Calculated properties

## NiAu in P4/nmm
PET-OMat-S (machine-learned potential) results
remark: without LO-TO splitting
top zone-centre optical mode: 232 cm⁻¹